Calculated properties

When the reaction [C8H17S]* + HfCp(NMe2)3 → NMe2* + [C8H17S]Hf(C5H5)(NMe2)2 (HfCp(NMe2)3 = (cyclopentadienyl)tris(dimethylamido)hafnium) at a full inhibitor layer of 1-octanethiol (bound by OctSH + OH* → C8H17S* + H2O; 4.2 per nm²), less one molecule per cell, on a-HfO$_{2}$ (6.7 OH/nm²) (1.19 nm² periodic slab model) is calculated with r2SCAN+rVV10 (remark: not checked against measurements; one patch of a glass that a learned potential made), the reaction energy from the separated reactants to the adsorbed products is -0.46 eV.

When the reaction Ru(tmm)(CO)3 → Ru(tmm)(CO)2* + CO (Ru(tmm)(CO)3 = tricarbonyl(trimethylenemethane)ruthenium) on hydroxylated α-cristobalite SiO$_{2}$(101) (4.9 single silanols/nm²) (1.63 nm² periodic slab model) is calculated with rev-vdW-DF2//r2SCAN+rVV10 (remark: r2SCAN+rVV10 missed its lab check on barriers; a lower path may exist), the barrier height measured from the adsorbed state is 1.69 eV and the E$_{TS}$ relative to the separated reactants is 1.20 eV.